DFT results

[TM] Ta6Ir5Ru3Al2 [I4mm] (remark: doubtful: the cell and its end members may not have kept one structure): energy of mixing from Ta3Ru4Al and Ta3Ir4Al in the P4/mmm structure = 36.15 meV/atom